DFT results

According to RPBE//rev-vdW-DF2, the reaction (MeCp)* → cyclo[C(CH2)CHCHCHCH]* + H* on Rh(111) has a forward activation barrier from the adsorbed reactant of 0.56 eV. According to rev-vdW-DF2, the reaction CH2CCH* → CHCCH* + H* on Mo(111) (remark: this method missed its lab check) has a forward activation barrier from the adsorbed reactant of 0.66 eV.